Calculated properties

## gaseous SF2, name: sulfur difluoride
G0W0@ωB97X-D3(BJ)//ωB97X-D3(BJ) results
ionization energy of occupied level 7, counted from the highest, degenerate levels grouped: 19.4 eV

## gaseous Ir(CO)(NH3), name: ammine(carbonyl)iridium
G0W0@ωB97X-D3(BJ)//ωB97X-D3(BJ) results
remark: not checked against measurements
ionization energy of occupied level 7, counted from the highest, degenerate levels grouped: 13.3 eV
ionization energy of occupied level 8, counted from the highest, degenerate levels grouped: 14.5 eV
ionization energy of occupied level 9, counted from the highest, degenerate levels grouped: 15.7 eV
ionization energy of occupied level 10, counted from the highest, degenerate levels grouped: 18.0 eV
ionization energy of occupied level 11, counted from the highest, degenerate levels grouped: 18.6 eV
ionization energy of occupied level 12, counted from the highest, degenerate levels grouped: 29.8 eV

## gaseous ZrCl(OMe)3, name: chlorotrimethoxozirconium
G0W0@ωB97X-D3(BJ)//ωB97X-D3(BJ) results
remark: not checked against measurements
ionization energy of occupied level 7, counted from the highest, degenerate levels grouped: 15.5 eV
ionization energy of occupied level 8, counted from the highest, degenerate levels grouped: 15.5 eV
ionization energy of occupied level 9, counted from the highest, degenerate levels grouped: 15.7 eV
ionization energy of occupied level 10, counted from the highest, degenerate levels grouped: 22.0 eV
ionization energy of occupied level 11, counted from the highest, degenerate levels grouped: 23.4 eV
ionization energy of occupied level 12, counted from the highest, degenerate levels grouped: 30.1 eV

## gaseous TiCl3(OtBu), name: (tert-butoxo)trichlorotitanium
G0W0@ωB97X-D3(BJ)//ωB97X-D3(BJ) results
remark: not checked against measurements
ionization energy of occupied level 7, counted from the highest, degenerate levels grouped: 13.3 eV
ionization energy of occupied level 8, counted from the highest, degenerate levels grouped: 13.5 eV
ionization energy of occupied level 9, counted from the highest, degenerate levels grouped: 13.8 eV
ionization energy of occupied level 10, counted from the highest, degenerate levels grouped: 14.2 eV
ionization energy of occupied level 11, counted from the highest, degenerate levels grouped: 14.8 eV
ionization energy of occupied level 12, counted from the highest, degenerate levels grouped: 16.2 eV

## gaseous SiEt2Cl2, name: dichlorodiethylsilane
G0W0@ωB97X-D3(BJ)//ωB97X-D3(BJ) results
ionization energy of occupied level 7, counted from the highest, degenerate levels grouped: 13.2 eV
ionization energy of occupied level 8, counted from the highest, degenerate levels grouped: 13.8 eV
ionization energy of occupied level 9, counted from the highest, degenerate levels grouped: 13.9 eV
ionization energy of occupied level 10, counted from the highest, degenerate levels grouped: 14.5 eV
ionization energy of occupied level 11, counted from the highest, degenerate levels grouped: 15.5 eV
ionization energy of occupied level 12, counted from the highest, degenerate levels grouped: 15.9 eV

## gaseous AsH2(SMe), name: (methanethiolato)arsine
G0W0@ωB97X-D3(BJ)//ωB97X-D3(BJ) results
ionization energy of occupied level 7, counted from the highest, degenerate levels grouped: 19.0 eV

## gaseous RuO(OH), name: hydroxooxoruthenium
G0W0@ωB97X-D3(BJ)//ωB97X-D3(BJ) results
remark: not checked against measurements; a ground state's spin is unsure
ionization energy of occupied level 7, counted from the highest, degenerate levels grouped: 14.3 eV
ionization energy of occupied level 8, counted from the highest, degenerate levels grouped: 18.2 eV
ionization energy of occupied level 9, counted from the highest, degenerate levels grouped: 28.8 eV
ionization energy of occupied level 10, counted from the highest, degenerate levels grouped: 30.9 eV

## gaseous Cu(nacnac)(N2), name: (N,N'-dimethyl-2,4-pentanediiminato)(dinitrogen)copper
G0W0@ωB97X-D3(BJ)//ωB97X-D3(BJ) results
remark: not checked against measurements
ionization energy of occupied level 7, counted from the highest, degenerate levels grouped: 10.1 eV
ionization energy of occupied level 8, counted from the highest, degenerate levels grouped: 10.6 eV
ionization energy of occupied level 9, counted from the highest, degenerate levels grouped: 11.1 eV
ionization energy of occupied level 10, counted from the highest, degenerate levels grouped: 11.2 eV
ionization energy of occupied level 11, counted from the highest, degenerate levels grouped: 12.4 eV
ionization energy of occupied level 12, counted from the highest, degenerate levels grouped: 12.5 eV

## gaseous Si(iPr)F2, name: difluoro(isopropyl)silicon
G0W0@ωB97X-D3(BJ)//ωB97X-D3(BJ) results
remark: not checked against measurements
ionization energy of occupied level 7, counted from the highest, degenerate levels grouped: 15.3 eV
ionization energy of occupied level 8, counted from the highest, degenerate levels grouped: 15.4 eV
ionization energy of occupied level 9, counted from the highest, degenerate levels grouped: 15.6 eV
ionization energy of occupied level 10, counted from the highest, degenerate levels grouped: 16.0 eV
ionization energy of occupied level 11, counted from the highest, degenerate levels grouped: 16.2 eV
ionization energy of occupied level 12, counted from the highest, degenerate levels grouped: 16.2 eV

## gaseous Pd(NH2)(acac), name: (acetylacetonato)(amido)palladium
G0W0@ωB97X-D3(BJ)//ωB97X-D3(BJ) results
remark: not checked against measurements
ionization energy of occupied level 7, counted from the highest, degenerate levels grouped: 11.5 eV
ionization energy of occupied level 8, counted from the highest, degenerate levels grouped: 12.8 eV
ionization energy of occupied level 9, counted from the highest, degenerate levels grouped: 13.4 eV
ionization energy of occupied level 10, counted from the highest, degenerate levels grouped: 14.0 eV
ionization energy of occupied level 11, counted from the highest, degenerate levels grouped: 14.4 eV
ionization energy of occupied level 12, counted from the highest, degenerate levels grouped: 14.7 eV

## gaseous NbCl5(OMe2), name: pentachloro(dimethyl ether)niobium
G0W0@ωB97X-D3(BJ)//ωB97X-D3(BJ) results
remark: not checked against measurements
ionization energy of occupied level 7, counted from the highest, degenerate levels grouped: 13.3 eV
ionization energy of occupied level 8, counted from the highest, degenerate levels grouped: 13.3 eV
ionization energy of occupied level 9, counted from the highest, degenerate levels grouped: 14.0 eV
ionization energy of occupied level 10, counted from the highest, degenerate levels grouped: 14.1 eV
ionization energy of occupied level 11, counted from the highest, degenerate levels grouped: 14.5 eV
ionization energy of occupied level 12, counted from the highest, degenerate levels grouped: 14.6 eV

## gaseous Mo(NtBu)2(NH2)2, name: diamidobis(tert-butylimido)molybdenum
G0W0@ωB97X-D3(BJ)//ωB97X-D3(BJ) results
remark: not checked against measurements
ionization energy of occupied level 7, counted from the highest, degenerate levels grouped: 12.1 eV
ionization energy of occupied level 8, counted from the highest, degenerate levels grouped: 12.5 eV
ionization energy of occupied level 9, counted from the highest, degenerate levels grouped: 12.8 eV
ionization energy of occupied level 10, counted from the highest, degenerate levels grouped: 13.0 eV
ionization energy of occupied level 11, counted from the highest, degenerate levels grouped: 13.2 eV
ionization energy of occupied level 12, counted from the highest, degenerate levels grouped: 13.8 eV

## gaseous HfCl(NMe2)3, name: chlorotris(dimethylamido)hafnium
G0W0@ωB97X-D3(BJ)//ωB97X-D3(BJ) results
remark: not checked against measurements
ionization energy of occupied level 7, counted from the highest, degenerate levels grouped: 13.9 eV
ionization energy of occupied level 8, counted from the highest, degenerate levels grouped: 15.1 eV
ionization energy of occupied level 9, counted from the highest, degenerate levels grouped: 15.6 eV
ionization energy of occupied level 10, counted from the highest, degenerate levels grouped: 16.1 eV
ionization energy of occupied level 11, counted from the highest, degenerate levels grouped: 19.9 eV
ionization energy of occupied level 12, counted from the highest, degenerate levels grouped: 22.9 eV

## gaseous Cu(NMe2)2, name: bis(dimethylamido)copper
G0W0@ωB97X-D3(BJ)//ωB97X-D3(BJ) results
remark: not checked against measurements
ionization energy of occupied level 7, counted from the highest, degenerate levels grouped: 9.9 eV
ionization energy of occupied level 8, counted from the highest, degenerate levels grouped: 10.2 eV
ionization energy of occupied level 9, counted from the highest, degenerate levels grouped: 10.5 eV
ionization energy of occupied level 10, counted from the highest, degenerate levels grouped: 10.8 eV
ionization energy of occupied level 11, counted from the highest, degenerate levels grouped: 11.3 eV
ionization energy of occupied level 12, counted from the highest, degenerate levels grouped: 12.6 eV

## gaseous SiMe2(OEt), name: ethoxodimethylsilicon
G0W0@ωB97X-D3(BJ)//ωB97X-D3(BJ) results
remark: not checked against measurements
ionization energy of occupied level 7, counted from the highest, degenerate levels grouped: 13.3 eV
ionization energy of occupied level 8, counted from the highest, degenerate levels grouped: 13.5 eV
ionization energy of occupied level 9, counted from the highest, degenerate levels grouped: 13.8 eV
ionization energy of occupied level 10, counted from the highest, degenerate levels grouped: 14.0 eV
ionization energy of occupied level 11, counted from the highest, degenerate levels grouped: 14.4 eV
ionization energy of occupied level 12, counted from the highest, degenerate levels grouped: 14.6 eV

## gaseous ZrCl2I, name: dichloroiodozirconium
G0W0@ωB97X-D3(BJ)//ωB97X-D3(BJ) results
remark: not checked against measurements
ionization energy of occupied level 7, counted from the highest, degenerate levels grouped: 13.5 eV
ionization energy of occupied level 8, counted from the highest, degenerate levels grouped: 21.0 eV
ionization energy of occupied level 9, counted from the highest, degenerate levels grouped: 24.7 eV
ionization energy of occupied level 10, counted from the highest, degenerate levels grouped: 37.9 eV
ionization energy of occupied level 11, counted from the highest, degenerate levels grouped: 38.6 eV

## gaseous InMe2(AsH3), name: (arsine)dimethylindium
G0W0@ωB97X-D3(BJ)//ωB97X-D3(BJ) results
remark: not checked against measurements
ionization energy of occupied level 7, counted from the highest, degenerate levels grouped: 13.2 eV
ionization energy of occupied level 8, counted from the highest, degenerate levels grouped: 13.3 eV
ionization energy of occupied level 9, counted from the highest, degenerate levels grouped: 13.4 eV
ionization energy of occupied level 10, counted from the highest, degenerate levels grouped: 13.9 eV
ionization energy of occupied level 11, counted from the highest, degenerate levels grouped: 21.0 eV
ionization energy of occupied level 12, counted from the highest, degenerate levels grouped: 21.5 eV

## gaseous Ni(dmap), name: (1-dimethylamino-2-propoxo)nickel
G0W0@ωB97X-D3(BJ)//ωB97X-D3(BJ) results
remark: not checked against measurements
ionization energy of occupied level 7, counted from the highest, degenerate levels grouped: 8.1 eV
ionization energy of occupied level 8, counted from the highest, degenerate levels grouped: 8.5 eV
ionization energy of occupied level 9, counted from the highest, degenerate levels grouped: 8.7 eV
ionization energy of occupied level 10, counted from the highest, degenerate levels grouped: 8.8 eV
ionization energy of occupied level 11, counted from the highest, degenerate levels grouped: 9.0 eV
ionization energy of occupied level 12, counted from the highest, degenerate levels grouped: 9.7 eV

## gaseous NbO(OMe)3, name: trimethoxooxoniobium
G0W0@ωB97X-D3(BJ)//ωB97X-D3(BJ) results
remark: not checked against measurements
ionization energy of occupied level 7, counted from the highest, degenerate levels grouped: 15.6 eV
ionization energy of occupied level 8, counted from the highest, degenerate levels grouped: 15.7 eV
ionization energy of occupied level 9, counted from the highest, degenerate levels grouped: 15.9 eV
ionization energy of occupied level 10, counted from the highest, degenerate levels grouped: 22.1 eV
ionization energy of occupied level 11, counted from the highest, degenerate levels grouped: 26.3 eV
ionization energy of occupied level 12, counted from the highest, degenerate levels grouped: 30.4 eV

## gaseous AlH(OiPr), name: hydrido(isopropoxo)aluminium
G0W0@ωB97X-D3(BJ)//ωB97X-D3(BJ) results
remark: not checked against measurements
ionization energy of occupied level 7, counted from the highest, degenerate levels grouped: 12.9 eV
ionization energy of occupied level 8, counted from the highest, degenerate levels grouped: 13.2 eV
ionization energy of occupied level 9, counted from the highest, degenerate levels grouped: 13.8 eV
ionization energy of occupied level 10, counted from the highest, degenerate levels grouped: 13.9 eV
ionization energy of occupied level 11, counted from the highest, degenerate levels grouped: 14.9 eV
ionization energy of occupied level 12, counted from the highest, degenerate levels grouped: 15.5 eV

## gaseous GaMePh, name: methyl(phenyl)gallium
G0W0@ωB97X-D3(BJ)//ωB97X-D3(BJ) results
remark: not checked against measurements
ionization energy of occupied level 7, counted from the highest, degenerate levels grouped: 12.5 eV
ionization energy of occupied level 8, counted from the highest, degenerate levels grouped: 12.7 eV
ionization energy of occupied level 9, counted from the highest, degenerate levels grouped: 13.9 eV
ionization energy of occupied level 10, counted from the highest, degenerate levels grouped: 14.3 eV
ionization energy of occupied level 11, counted from the highest, degenerate levels grouped: 14.8 eV
ionization energy of occupied level 12, counted from the highest, degenerate levels grouped: 15.4 eV

## gaseous Si(OMe)2(OEt), name: ethoxodimethoxosilicon
G0W0@ωB97X-D3(BJ)//ωB97X-D3(BJ) results
remark: not checked against measurements
ionization energy of occupied level 7, counted from the highest, degenerate levels grouped: 12.6 eV
ionization energy of occupied level 8, counted from the highest, degenerate levels grouped: 13.4 eV
ionization energy of occupied level 9, counted from the highest, degenerate levels grouped: 13.8 eV
ionization energy of occupied level 10, counted from the highest, degenerate levels grouped: 14.5 eV
ionization energy of occupied level 11, counted from the highest, degenerate levels grouped: 15.3 eV
ionization energy of occupied level 12, counted from the highest, degenerate levels grouped: 15.8 eV

## gaseous WHF5, name: pentafluorohydridotungsten
G0W0@ωB97X-D3(BJ)//ωB97X-D3(BJ) results
remark: not checked against measurements
ionization energy of occupied level 7, counted from the highest, degenerate levels grouped: 18.0 eV
ionization energy of occupied level 8, counted from the highest, degenerate levels grouped: 18.3 eV
ionization energy of occupied level 9, counted from the highest, degenerate levels grouped: 18.8 eV
ionization energy of occupied level 10, counted from the highest, degenerate levels grouped: 37.2 eV
ionization energy of occupied level 11, counted from the highest, degenerate levels grouped: 38.0 eV

## gaseous SiH(OEt)3, name: triethoxysilane
G0W0@ωB97X-D3(BJ)//ωB97X-D3(BJ) results
ionization energy of occupied level 7, counted from the highest, degenerate levels grouped: 13.5 eV
ionization energy of occupied level 8, counted from the highest, degenerate levels grouped: 13.7 eV
ionization energy of occupied level 9, counted from the highest, degenerate levels grouped: 14.2 eV
ionization energy of occupied level 10, counted from the highest, degenerate levels grouped: 14.6 eV
ionization energy of occupied level 11, counted from the highest, degenerate levels grouped: 14.9 eV
ionization energy of occupied level 12, counted from the highest, degenerate levels grouped: 15.8 eV